DFT results

| compound | system | method | remark | result |
|---|---|---|---|---|
| one Mn atom on free-standing monolayer 1H-WS2 with one S vacancy in the upper face | where it lands from below | r2SCAN+rVV10 | this method missed its lab check | height above the mid-plane of the sheet -3.34 angstrom |
| W adatom on a free-standing 1H-WSe2 monolayer with a nearest-neighbour Se divacancy in the top layer | adatom arriving from the upper side, at its relaxed position | r2SCAN+rVV10 | this method missed its lab check | height above the mid-plane of the sheet 1.74 angstrom |
| single In atom on Se-deficient freestanding monolayer 1T-PtSe2, one Se atom removed from the top surface | at the top of the penetration barrier | r2SCAN+rVV10 | the highest hop lies on one face, not in the crossing | height above the mid-plane of the sheet -2.20 angstrom; net atomic charge of In from Bader analysis 0.86 e; Hirshfeld moment on In 0.26 Bohr magnetons; N↑ − N↓ 1 Bohr magnetons; nearest-neighbour In–Se distance 2.59 angstrom; nearest-neighbour In–Pt distance 2.68 angstrom |
| one lithium atom on an unsupported InSe monolayer with one selenium vacancy on the upper side | adatom arriving from the upper side, at its relaxed position | r2SCAN+rVV10 | this method missed its lab check | height above the mid-plane of the sheet 3.77 angstrom |
| one Al atom on substrate-free monolayer 1H-TaS2 with an isolated O_S point defect in the top S sublayer | adatom arriving from the upper side, at its relaxed position | rev-vdW-DF2 | the same calculation in r2SCAN+rVV10 missed its lab check | height above the mid-plane of the sheet 2.92 angstrom |
| free-standing monolayer h-BN with a Stone-Wales defect and one adsorbed Ti atom | at the top of the penetration barrier | r2SCAN+rVV10 | the atom heals the defect | height above the mid-plane of the sheet -1.94 angstrom; net atomic charge of Ti from Bader analysis 0.52 e; Hirshfeld moment on Ti 3.02 Bohr magnetons; N↑ − N↓ 4 Bohr magnetons; nearest-neighbour Ti–B distance 2.28 angstrom; nearest-neighbour Ti–N distance 2.32 angstrom |
| one Mg atom on free-standing monolayer 1T-PtSe2 with one Se vacancy in the upper face | where it lands from below | r2SCAN+rVV10 | this method missed its lab check | height above the mid-plane of the sheet -2.19 angstrom |
| one Cd atom on a free-standing trigonal-prismatic (1H) TaS2 monolayer missing one S atom from its upper face | adsorbed from below | rev-vdW-DF2 | the same calculation in r2SCAN+rVV10 missed its lab check | height above the mid-plane of the sheet -2.21 angstrom |
| one Sb atom on substrate-free monolayer 1H-WSe2 with a W-centred vacancy including three of its first-shell Se atoms (cut from the top face) | adsorbed from below | r2SCAN+rVV10 | this method missed its lab check | height above the mid-plane of the sheet -2.08 angstrom |
| one Pt atom on free-standing monolayer h-BN with a single N vacancy | where it lands from above | r2SCAN+rVV10 | this method missed its lab check | height above the mid-plane of the sheet 1.51 angstrom |
| one Zn atom on free-standing monolayer GaSe with one Se vacancy in the upper face | at the transition state for passing through | r2SCAN+rVV10 | - | height above the mid-plane of the sheet -3.77 angstrom; net atomic charge of Zn from Bader analysis 0.66 e; Hirshfeld moment on Zn 0.00 Bohr magnetons; N↑ − N↓ 0 Bohr magnetons; nearest-neighbour Zn–Se distance 2.43 angstrom; nearest-neighbour Zn–Ga distance 2.69 angstrom |
| free-standing monolayer h-BN with a Stone-Wales defect and one adsorbed Zn atom | adsorbed from below | r2SCAN+rVV10 | this method missed its lab check; the atom heals the defect | height above the mid-plane of the sheet -0.64 angstrom |
| one Pt atom on substrate-free monolayer 1H-TaS2 with an isolated O_S point defect in the top S sublayer | adatom arriving from the upper side, at its relaxed position | rev-vdW-DF2 | the same calculation in r2SCAN+rVV10 missed its lab check | height above the mid-plane of the sheet 1.73 angstrom |
| single Ga atom on freestanding monolayer h-BN with one N vacancy | adatom arriving from the upper side, at its relaxed position | r2SCAN+rVV10 | this method missed its lab check | height above the mid-plane of the sheet 1.87 angstrom |
| one K atom on free-standing monolayer 1T-TiS2 with one S vacancy in the upper face | where it lands from above | r2SCAN+rVV10 | this method missed its lab check | height above the mid-plane of the sheet 3.77 angstrom |
| Rh adatom on a free-standing 1H-MoS2 monolayer with a nearest-neighbour S divacancy in the top layer | adatom arriving from the upper side, at its relaxed position | r2SCAN+rVV10 | this method missed its lab check | height above the mid-plane of the sheet 1.89 angstrom |
| one Rh atom on substrate-free monolayer 1H-WS2 with a W-centred vacancy including three of its first-shell S atoms (cut from the top face) | at the top of the penetration barrier | r2SCAN+rVV10 | - | height above the mid-plane of the sheet -0.12 angstrom; net atomic charge of Rh from Bader analysis -0.06 e; Hirshfeld moment on Rh 0.01 Bohr magnetons; N↑ − N↓ 1 Bohr magnetons; nearest-neighbour Rh–S distance 2.13 angstrom; nearest-neighbour Rh–W distance 2.61 angstrom |
| one aluminum atom on an unsupported InSe monolayer with one selenium vacancy on the upper side | adsorbed from below | r2SCAN+rVV10 | this method missed its lab check | height above the mid-plane of the sheet -4.29 angstrom |
| one Au atom on a free-standing trigonal-prismatic (1H) WSe2 monolayer missing one Se atom from its upper face | adsorbed from below | r2SCAN+rVV10 | this method missed its lab check | height above the mid-plane of the sheet -3.80 angstrom |
| one Mn atom on free-standing monolayer 1H-TaS2 with O in place of one S of the upper face | where it lands from below | rev-vdW-DF2 | the same calculation in r2SCAN+rVV10 missed its lab check | height above the mid-plane of the sheet -2.20 angstrom |
| one Rh atom on substrate-free monolayer 1H-MoSe2 with an isolated O_Se point defect in the top Se sublayer | adatom arriving from the upper side, at its relaxed position | r2SCAN+rVV10 | this method missed its lab check | height above the mid-plane of the sheet 2.65 angstrom |
| single Li atom on freestanding monolayer 1H-WSe2 with a V_W defect | adatom arriving from the upper side, at its relaxed position | r2SCAN+rVV10 | this method missed its lab check | height above the mid-plane of the sheet 2.74 angstrom |
| one In atom on free-standing monolayer GaSe with one Se vacancy in the upper face | where it lands from below | r2SCAN+rVV10 | this method missed its lab check | height above the mid-plane of the sheet -4.58 angstrom |
| one Mo atom on a free-standing trigonal-prismatic (1H) TaS2 monolayer missing one S atom from its upper face | adsorbed from below | rev-vdW-DF2 | the same calculation in r2SCAN+rVV10 missed its lab check | height above the mid-plane of the sheet -2.03 angstrom |
| one Ta atom on free-standing monolayer GaS with one S vacancy in the upper face | where it lands from above | r2SCAN+rVV10 | this method missed its lab check | height above the mid-plane of the sheet 2.74 angstrom |
| one Ag atom on substrate-free monolayer 1H-MoSe2 with an isolated O_Se point defect in the top Se sublayer | adsorbed from below | r2SCAN+rVV10 | this method missed its lab check | height above the mid-plane of the sheet -3.74 angstrom |
| one Sc atom on a free-standing trigonal-prismatic (1H) NbS2 monolayer missing one S atom from its upper face | at the top of the penetration barrier | rev-vdW-DF2 | - | height above the mid-plane of the sheet 1.01 angstrom; net atomic charge of Sc from Bader analysis 1.64 e; Hirshfeld moment on Sc 0.00 Bohr magnetons; N↑ − N↓ 0 Bohr magnetons; nearest-neighbour Sc–S distance 2.43 angstrom; nearest-neighbour Sc–Nb distance 3.16 angstrom |
| one Bi atom on a free-standing trigonal-prismatic (1H) MoTe2 monolayer missing one Te atom from its upper face | at the top of the penetration barrier | r2SCAN+rVV10 | - | height above the mid-plane of the sheet -1.98 angstrom; net atomic charge of Bi from Bader analysis 0.30 e; Hirshfeld moment on Bi 0.06 Bohr magnetons; N↑ − N↓ 1 Bohr magnetons; nearest-neighbour Bi–Mo distance 2.75 angstrom; nearest-neighbour Bi–Te distance 2.77 angstrom |
| Ru adatom on a free-standing 1H-WSe2 monolayer with a nearest-neighbour Se divacancy in the top layer | at the top of the penetration barrier | r2SCAN+rVV10 | - | height above the mid-plane of the sheet -3.56 angstrom; net atomic charge of Ru from Bader analysis 0.33 e; Hirshfeld moment on Ru 2.26 Bohr magnetons; N↑ − N↓ 2 Bohr magnetons; nearest-neighbour Ru–Se distance 2.45 angstrom; structural deformation energy of the sheet 0.07 eV |
| single Mg atom on S-deficient freestanding monolayer 1T-SnS2, one S atom removed from the top surface | at the top of the penetration barrier | r2SCAN+rVV10 | - | height above the mid-plane of the sheet 2.10 angstrom; net atomic charge of Mg from Bader analysis 1.56 e; Hirshfeld moment on Mg 0.02 Bohr magnetons; N↑ − N↓ 0 Bohr magnetons; nearest-neighbour Mg–S distance 2.45 angstrom; nearest-neighbour Mg–Sn distance 2.84 angstrom |
| one Pd atom on substrate-free monolayer 1H-MoSe2 with an isolated O_Se point defect in the top Se sublayer | adsorbed from below | r2SCAN+rVV10 | this method missed its lab check | height above the mid-plane of the sheet -2.94 angstrom |
| one Mg atom on free-standing monolayer 1H-TaS2 with one S vacancy in the upper face | where it lands from below | rev-vdW-DF2 | the same calculation in r2SCAN+rVV10 missed its lab check | height above the mid-plane of the sheet -2.83 angstrom |